Calculated properties

Task: estimate the PBEsol result for the (001) HfNi2Te3 surface in C2/m (slab thickness = 14.2 Å).
Answer: surface formation energy 0.51 J m⁻²

Task: estimate the PBEsol result for Hf4CuZn3 in P4/mmm.
Answer: lowest optical-branch frequency at the BZ center (negative for an imaginary mode) 59.85 cm⁻¹

Q: What does MACE-MPA-0 (machine-learned potential) give for the neutral bromine vacancy (next to 3 Ca) in a sheet of Ca2MnBr6 (relative to the pure elements, supercell of 27 atoms)?
A: The defect formation enthalpy ΔHf is 2.99 eV.

Task: estimate the optB88-vdW result for HfZr4MoN6 in P3m1.
Answer: average DOS within approximately ±0.4 eV of the Fermi level 0.421 states/eV per atom

Q: What does MS-B86bl give for the (100) CaAuAl surface in P4/nmm (slab thickness = 6.4 Å)?
A: The calculated E_gap is 0.00 eV.

Q: What does SOGGA give for Ag5Cu in P4/mmm?
A: The average DOS within approximately ±0.2 eV of the Fermi level is 0.276 states/eV per atom.

Q: What does r2SCAN+SOC give for neutral niobium on the platinum site in NbMo4Pt2Cu in P-4m2 (relative to the pure elements, supercell of 32 atoms) (remark: doubtful: it includes the strain energy of another functional's geometry)?
A: The defect formation enthalpy ΔHf is 1.08 eV.

Task: estimate the r2SCAN result for a neutral native chlorine interstitial in La4InCl5 in P-1 (30-atom simulation cell).
Answer: largest displacement magnitude among host-lattice atoms 1.462 Å

Q: What does MACE-MPA-0 (machine-learned potential) give for Cs3KTa3BiO12 in R-3m?
A: The θD from the mean sound velocity is 441.9 K.

Q: What does r2SCAN give for HgMnF6 in R-3?
A: The unit-cell edge length a is 5.081 Å and the c is 14.22 Å.

Task: estimate the r2SCAN result for the (110) WIr3Co2 surface in C2/m (slab thickness = 5.1 Å).
Answer: average DOS within approximately ±0.2 eV of the Fermi level 0.974 states/eV per atom, spin polarization near EF -17.88 % and largest atomic spin magnetic moment 2.126 μB

Task: estimate the r2SCAN result for the (010) Mn2ZrWO8 surface in Cmmm (slab thickness = 3.5 Å) (remark: not the ground state).
Answer: calculated E_gap 1.39 eV